According to DD-r²SCANH, ordered Sr0.25Ca0.75S (space group #123) (-0.75% uniaxial strain along [110]) has a calculated smallest direct gap of 4.168 eV.
According to PET-OMat-S (machine-learned potential), MgCdGe2As4 (space group #82) (-1% uniaxial strain along [100]) (remark: without LO-TO splitting) has a highest zone-center phonon frequency of 281 cm-1.
At the r²SCAN+D3(BJ) level, Hf2ZrS3Se3 (space group P3m1) (at 2 GPa) (remark: without LO-TO splitting) shows a highest zone-center phonon frequency of 338 cm-1.
At the DFT (r2SCAN) level, Ag2SnSb (space group #225) shows a density of states within about 0.2 eV of the Fermi level of 0.312 states/eV per atom and a mean Fermi velocity of 11.89 10⁵ m/s.
At the DFT (r2SCAN) level, ZnTiO3 (space group P-1) (+1% biaxial strain in the (001) plane) shows a static dielectric constant of 18.0. As measured, unstrained ZnTiO3 (R-3) has a static permittivity of 19 (microwave dielectric resonator).
At the rVV10 level, CdSn3O4 (space group #25) (remark: without LO-TO splitting) shows a highest zone-center phonon frequency of 472 cm-1.
According to DFT-PBEsol, Cu2Al2SeTe3 (space group #5) has an elastic Debye temperature of 254.1 K.
At the DFT-PBEsol level, Fr2ZnF5 (space group #123) (+2% uniaxial strain along [110]) shows a volume of 22.4 Å³/atom.
According to hybrid DFT (HSE06), ZrPdGa (space group #187) has a lowest optical phonon at the zone centre (negative if imaginary) of 99.64 cm⁻¹.
According to HISS, NaInSnF6 (space group #149) has a lowest optical phonon at the zone centre (negative if imaginary) of 47.99 cm⁻¹.
According to DFT (r2SCAN), Sr2Ca2Mg2As3P (space group #8) has a mean distance from P to its 6 nearest neighbours of 2.893 Å and a mean distance from As to its 6 nearest neighbours of 2.946 Å.
According to BEEF-vdW, Pb3Sb2S4Te2 (space group #166) has a calculated smallest direct gap of 0.474 eV.
At the WC level, ordered Ge0.5Sn0.5 (space group #51) (on the lattice of SiSn) shows a calculated band gap of 0.00 eV.
At the MACE-MPA-0 (machine-learned potential) level, Nb2VZn (space group #123) (remark: without LO-TO splitting) shows a highest zone-center phonon frequency of 170 cm-1.
At the DFT-PBEsol level, Cd2Al2O5 (space group #46) shows a formation energy of -2.13 eV/atom.
According to N12-SX, CsKLiBi (space group #160) has a calculated smallest direct gap of 0.212 eV.
According to HISS, Al3NAs2 (space group #44) has a volume of 17.5 Å³/atom.
At the DFT (r2SCAN) level, BaPtSnGe2 (space group #42) (remark: doubtful: the average over energy may be far from the value at the Fermi level itself, and can even change the other way) shows a density of states within about 0.4 eV of the Fermi level of 0.337 states/eV per atom.
At the DFT-PBEsol level, ZrIr2Cu (space group #123) shows an elastic constant C13 of 194.9 GPa, an elastic constant C33 of 342.0 GPa, an elastic constant C44 of 125.5 GPa, a Drude plasma energy (mean over directions) of 4.660 eV, a Drude plasma energy (in the basal plane) of 5.127 eV and a Drude plasma energy (along c) of 3.550 eV.
At the MACE-MPA-0 (machine-learned potential) level, W8Al3C (space group #89) shows a bulk modulus of 326 GPa.
According to hybrid DFT (HSE06), MgBe2SeS2 (space group #9) (+1.2% uniaxial strain along [001]) has a calculated band gap of 3.83 eV.
According to DFT-PBEsol, TiNbMoSi (space group #99) (on the lattice of TiNbMoGa) has a phonon-limited resistivity at 300 K of 38.1 μΩ cm.
According to DFT (r2SCAN), SrZnWO5 (space group C2/c) has a calculated smallest direct gap of 2.970 eV.
At the Stillinger-Weber (force field) level, Cd4Zn3S5Te2 (space group R3m) (at 1.5 GPa) shows a volume of 24.3 Å³/atom.